{"compound": "adsorbed CH₃C(CH)OH on Ru(101̄5)", "method": "rev-vdW-DF2", "shortest bond from adsorbate C to surface Ru [Å]": 2.02, "shortest bond from adsorbate O to surface Ru [Å]": 2.23, "C-H bond length within the adsorbate [Å]": 1.10, "longest C-C bond length within the adsorbate [Å]": 1.50, "C-O bond length within the adsorbate [Å]": 1.45, "O-H bond length within the adsorbate [Å]": 0.98}